## hexagonal CrRhAs (P-62m), parallel (FM) spin order
r2SCAN meta-GGA results
magnetic moment: 1.30 μB per atom

## tetragonal GdCdAsO (P4/nmm)
r2SCAN meta-GGA results
magnetic moment: 1.75 μB per atom

## tetragonal FeNi6Ge (P4/mmm), [001] axis strained by +1.6%, remaining dimensions unchanged
GGA-PBEsol results
magnetic moment: 0.67 μB per atom

## tetragonal triiron boride (I-42m), (001) biaxial strain, ε = -1.5%
r2SCAN meta-GGA results
magnetic moment: 1.65 μB per atom

## monoclinic Cs2Cu2CrTe4 (C2/m)
r²SCAN+rVV10 results
magnetic moment: 0.31 μB per atom

## MnRh2In (P4/mmm), +1% biaxial strain in the (001) plane
rMS-RPBEl results
magnetic moment: 1.14 μB per atom

## orthorhombic MnFe14Al (Cmmm), uniaxial strain ε = +0.5% along [001]
r2SCAN meta-GGA results
magnetic moment: 2.27 μB per atom

## FePt5 (P4/mmm), spins up-up-down
r2SCAN meta-GGA results
magnetic moment: 0.21 μB per atom

## orthorhombic Nb2MnIr3 (Cmmm), parallel (FM) spin order
r2SCAN meta-GGA results
magnetic moment: 0.32 μB per atom

## TiCo4Ge3 (I4/mmm), +2.4% biaxial strain in the (001) plane
GGA-PBEsol results
magnetic moment: 0.33 μB per atom

## orthorhombic TaTiCo6 (Pmm2), (001) biaxial strain, ε = +2%
BEEF-vdW results
magnetic moment: 0.57 μB per atom

## OsTe2Br12 (C2/m)
HSE12s results
magnetic moment: 0.13 μB per atom